Computed values

| Formula | Space group | Theory | Calculated smallest direct gap [eV] |
|---|---|---|---|
| Ge2 Hf1 O8 Si1 | No. 119 | RS-DDH | 4.179 |